DFT results

Within LDA, SnMgS$_{2}$ in I-42d, No. 122 is found to have a computed band-gap energy of 0.56 eV.
Within HSE06, HfGeO4 in Cmmm (-3.6% biaxial strain in the (100) plane, other dimensions held) is found to have a computed band-gap energy of 3.68 eV.
Pt$_{3}$TeSe$_{3}$S$_{2}$ in Cm, No. 8 ((010)-plane biaxial strain: -4.5%) was studied in HSE06, where its computed band-gap energy equals 0.00 eV.
BeMg3TeS3 in Amm2 was studied in BEEF-vdW, where its computed band-gap energy equals 2.32 eV.